First-principles data

Co4ZrCaSi4 in C2/m by GGA-PBEsol => density of states N(E) averaged over approximately EF ± 0.2 eV 0.539 states/eV per atom
WTaN2 in P3m1 by GGA-PBEsol => a-axis lattice constant 3.029 Å, unit cell dimension c 6.145 Å, volumetric mass density 13.36 g/cm³, mean nearest-neighbour distance 1.960 Å, minimum distance between any two atoms 1.947 Å
ordered GaSb0.5As0.5 in P4mm, two-dimensional crystal, 3 layers by PBE+D3(BJ) (remark: doubtful) => work function φ 5.0 eV
ordered AlSe0.5S0.5 in P3m1, two-dimensional crystal, 1 layer by MACE-MPA-0+D3(BJ) (machine-learned potential) => energy of cleavage 0.2 J/m^2
GaInAg2S4 in I-4, neutral Ag_Ga, 32-atom cell, from the pure elements by PET-OMat-S+D3(BJ) (machine-learned potential) => formation enthalpy 2.9 eV
ordered Hf0.25Zr0.75S3, two-dimensional crystal by GGA-PBEsol => E_mix (reference: ZrS3 and HfS3 sheets of the same type) 0.082 meV/atom
VTaH(010) slab in Cm, 8.0 Å film by GGA-PBEsol => work function φ 3.8 eV
Sn2TaS5Se, neutral Sn_S (site 3 of 3) in a sheet, 36-atom cell by GGA-PBE => density of states N(E) averaged over approximately EF ± 0.4 eV 0.236 states/eV per atom
Ni3CoMoSi7 in R3m, Sn_Si (site 5 of 7), 1 in 21 by GGA-PBEsol (remark: doubtful: it relaxed to a cell whose proportions differ from the given one's by over 8%) => density of states N(E) averaged over approximately EF ± 0.4 eV 0.436 states/eV per atom
Sc2YN3 in Immm by GGA-PBEsol => formation energy from the elements -1.9 eV atom⁻¹
MnP, (100)-oriented slab, about 8 Å thick, with B for the outermost P by GGA-PBEsol => net magnetization 0.8 μB per atom
Zr2ScC3(001) slab in I4/mmm, 13.8 Å film by GGA-PBEsol (remark: doubtful: it includes the strain energy of another functional's geometry) => surface energy σ 1.9 J/m^2